| formula | space group | method | result |
|---|---|---|---|
| ScPd5Te | P4/mmm | r²SCAN | absorptive part of the interband relative permittivity at 3 eV 14; absorptive part of the interband relative permittivity at 5 eV 7.2 |
| La2SiN3 | Cmce | r²SCAN | absorptive part of the interband relative permittivity at 3 eV 2.9; absorptive part of the interband relative permittivity at 5 eV 6.5 |
| BaMgIrGa2 | P4/mmm | r²SCAN | absorptive part of the interband relative permittivity at 3 eV 18; absorptive part of the interband relative permittivity at 5 eV 6.5 |
| CaLa2Pt | R3m | r²SCAN | absorptive part of the interband relative permittivity at 3 eV 4.2; absorptive part of the interband relative permittivity at 5 eV 6.6 |
| Mg3Ni7B2 | R-3m | r²SCAN | absorptive part of the interband relative permittivity at 0.5 eV 81; absorptive part of the interband relative permittivity at 0.75 eV 73; absorptive part of the interband relative permittivity at 1 eV 60; absorptive part of the interband relative permittivity at 1.25 eV 34; absorptive part of the interband relative permittivity at 1.5 eV 29; absorptive part of the interband relative permittivity at 2 eV 16 |
| La2Pd6B | P-3m1 | r²SCAN | absorptive part of the interband relative permittivity at 0.5 eV 16; absorptive part of the interband relative permittivity at 0.75 eV 19; absorptive part of the interband relative permittivity at 1 eV 23; absorptive part of the interband relative permittivity at 1.25 eV 19; absorptive part of the interband relative permittivity at 1.5 eV 18; absorptive part of the interband relative permittivity at 2 eV 16 |
| PdPt2Sn4 | R-3m | r²SCAN | absorptive part of the interband relative permittivity at 0.5 eV 35; absorptive part of the interband relative permittivity at 0.75 eV 45; absorptive part of the interband relative permittivity at 1 eV 30; absorptive part of the interband relative permittivity at 1.25 eV 28; absorptive part of the interband relative permittivity at 1.5 eV 19; absorptive part of the interband relative permittivity at 2 eV 16 |
| Sr2Pt3Zn4 | Cmce | r²SCAN | absorptive part of the interband relative permittivity at 3 eV 11; absorptive part of the interband relative permittivity at 5 eV 5.6 |
| CaHfZn2 | P4/mmm | r²SCAN | absorptive part of the interband relative permittivity at 0.5 eV 12; absorptive part of the interband relative permittivity at 0.75 eV 29; absorptive part of the interband relative permittivity at 1 eV 26; absorptive part of the interband relative permittivity at 1.25 eV 22; absorptive part of the interband relative permittivity at 1.5 eV 20; absorptive part of the interband relative permittivity at 2 eV 19 |
| Y2ScGa | P4/mmm | r²SCAN | absorptive part of the interband relative permittivity at 0.5 eV 34; absorptive part of the interband relative permittivity at 0.75 eV 34; absorptive part of the interband relative permittivity at 1 eV 32; absorptive part of the interband relative permittivity at 1.25 eV 25; absorptive part of the interband relative permittivity at 1.5 eV 23; absorptive part of the interband relative permittivity at 2 eV 18 |
| Dy4FeGa12 | Im-3m | r²SCAN | absorptive part of the interband relative permittivity at 3 eV 17; absorptive part of the interband relative permittivity at 5 eV 7.6 |
| Sr2Au4GeSi3 | P-4m2 | r²SCAN | absorptive part of the interband relative permittivity at 0.5 eV 76; absorptive part of the interband relative permittivity at 0.75 eV 33; absorptive part of the interband relative permittivity at 1 eV 25; absorptive part of the interband relative permittivity at 1.25 eV 17; absorptive part of the interband relative permittivity at 1.5 eV 17; absorptive part of the interband relative permittivity at 2 eV 11 |
| MgCu2Al5 | Immm | r²SCAN | absorptive part of the interband relative permittivity at 3 eV 13; absorptive part of the interband relative permittivity at 5 eV 4.0 |
| Ba2C2At | C2/c | r2SCAN+rVV10 | absorptive part of the interband relative permittivity at 0.5 eV 6.8; absorptive part of the interband relative permittivity at 0.75 eV 4.8; absorptive part of the interband relative permittivity at 1 eV 2.5; absorptive part of the interband relative permittivity at 1.25 eV 4.6; absorptive part of the interband relative permittivity at 1.5 eV 3.5; absorptive part of the interband relative permittivity at 2 eV 2.4 |
| CaLaMg14 | P-6m2 | r²SCAN | absorptive part of the interband relative permittivity at 3 eV 4.0; absorptive part of the interband relative permittivity at 5 eV 1.8 |
| CeTcAsN | P4/nmm | r²SCAN | absorptive part of the interband relative permittivity at 3 eV 14; absorptive part of the interband relative permittivity at 5 eV 7.2 |
| LaPdIn5 | P4/mmm | r²SCAN | absorptive part of the interband relative permittivity at 3 eV 9.9; absorptive part of the interband relative permittivity at 5 eV 6.1 |
| Sr2Mg | P4/mmm | r²SCAN | absorptive part of the interband relative permittivity at 3 eV 3.6; absorptive part of the interband relative permittivity at 5 eV 1.3 |
| Zr3Pd | Cmcm | r²SCAN | absorptive part of the interband relative permittivity at 3 eV 13; absorptive part of the interband relative permittivity at 5 eV 9.2 |
| La2GaGe | Amm2 | r²SCAN | absorptive part of the interband relative permittivity at 3 eV 14; absorptive part of the interband relative permittivity at 5 eV 8.1 |
| HfZrNi2Pd2In2 | P-4m2 | r²SCAN | absorptive part of the interband relative permittivity at 3 eV 11; absorptive part of the interband relative permittivity at 5 eV 8.3 |
| La4SiTe3 | I4/mmm | r2SCAN+rVV10 | absorptive part of the interband relative permittivity at 0.5 eV 11; absorptive part of the interband relative permittivity at 0.75 eV 4.6; absorptive part of the interband relative permittivity at 1 eV 2.9; absorptive part of the interband relative permittivity at 1.25 eV 4.8; absorptive part of the interband relative permittivity at 1.5 eV 6.4; absorptive part of the interband relative permittivity at 2 eV 6.9 |
| Ti6PdC4 | Cmcm | r²SCAN | absorptive part of the interband relative permittivity at 0.5 eV 64; absorptive part of the interband relative permittivity at 0.75 eV 50; absorptive part of the interband relative permittivity at 1 eV 38; absorptive part of the interband relative permittivity at 1.25 eV 28; absorptive part of the interband relative permittivity at 1.5 eV 17; absorptive part of the interband relative permittivity at 2 eV 15 |
| In2SnAs3 | Imm2 | r2SCAN+rVV10 | absorptive part of the interband relative permittivity at 3 eV 10; absorptive part of the interband relative permittivity at 5 eV 10 |
| Sr5Ag5Zn2 | C2/m | r²SCAN | absorptive part of the interband relative permittivity at 3 eV 3.9; absorptive part of the interband relative permittivity at 5 eV 2.4 |
| Ca2InBi6 | C2/m | r2SCAN+rVV10 | absorptive part of the interband relative permittivity at 0.5 eV 105; absorptive part of the interband relative permittivity at 0.75 eV 55; absorptive part of the interband relative permittivity at 1 eV 41; absorptive part of the interband relative permittivity at 1.25 eV 39; absorptive part of the interband relative permittivity at 1.5 eV 36; absorptive part of the interband relative permittivity at 2 eV 24 |
| Ba2MgSn7 | P-4m2 | r²SCAN | absorptive part of the interband relative permittivity at 3 eV 15; absorptive part of the interband relative permittivity at 5 eV 4.9 |
| Y2HfN3 | P-3m1 | r²SCAN | absorptive part of the interband relative permittivity at 3 eV 2.0; absorptive part of the interband relative permittivity at 5 eV 3.8 |
| La6BiP2S3 | C2/m | r2SCAN+rVV10 | absorptive part of the interband relative permittivity at 0.5 eV 25; absorptive part of the interband relative permittivity at 0.75 eV 6.3; absorptive part of the interband relative permittivity at 1 eV 2.9; absorptive part of the interband relative permittivity at 1.25 eV 1.6; absorptive part of the interband relative permittivity at 1.5 eV 1.4; absorptive part of the interband relative permittivity at 2 eV 3.0 |
| LaOs2B2 | Fddd | r²SCAN | absorptive part of the interband relative permittivity at 3 eV 12; absorptive part of the interband relative permittivity at 5 eV 9.6 |
| ZrNiAu | I4mm | r²SCAN | absorptive part of the interband relative permittivity at 0.5 eV 0.28; absorptive part of the interband relative permittivity at 0.75 eV 6.9; absorptive part of the interband relative permittivity at 1 eV 23; absorptive part of the interband relative permittivity at 1.25 eV 13; absorptive part of the interband relative permittivity at 1.5 eV 8.3; absorptive part of the interband relative permittivity at 2 eV 20 |
| SrIrPd2Al4 | R-3m | r²SCAN | absorptive part of the interband relative permittivity at 0.5 eV 21; absorptive part of the interband relative permittivity at 0.75 eV 29; absorptive part of the interband relative permittivity at 1 eV 17; absorptive part of the interband relative permittivity at 1.25 eV 16; absorptive part of the interband relative permittivity at 1.5 eV 24; absorptive part of the interband relative permittivity at 2 eV 12 |